First-principles data

Within N12-SX, monoclinic Al2AsBiH2Rb2 (Pm) (ε_[010] = -2.4%, uniaxial) is found to have a calculated E_g (direct) of 2.051 eV. cubic K3NaNb4O12 (Im-3m) (-1.2% biaxial strain parallel to (111)) was studied in GGA-PBEsol, where its calculated E_g (direct) equals 1.569 eV. Within DFT-LDA, an ultrathin sheet of S4Se2Sn3 (ε_biax = +3% in plane) is found to have a calculated E_g (direct) of 0.975 eV. tetragonal Br2Li4O (I4/mmm) was studied in r²SCANh, where its calculated E_g (direct) equals 6.402 eV.